DFT results

| crystal | space group | system | method | electronic density of states near the Fermi level (within about 0.2 eV) [states/eV per atom] |
|---|---|---|---|---|
| YbSi | Cmcm | (001) surface, 11.5 Å film | r2SCAN+rVV10 | 0.194 |